Calculated properties

Q: What does r²SCAN give for TlCuZrSe₃ (Cmcm)?
A: The D_calc is 6.84 g cm⁻³, the energy above the convex hull of competing phases is -19 meV per atom and the cohesive energy per atom is 4.24 eV per atom.